Computed values

Within DFT-r2SCAN, CsMg4PAs2 [P4/mmm, tetragonal] (4.5 GPa) is found to have a frequency of the lowest Γ-point optical mode (negative values denote imaginary frequencies) of 67.15 cm-1, an ε_∞ (isotropic average) of 6.635 and a long-wavelength refractive index n_∞ averaged over polarisation directions of 2.576.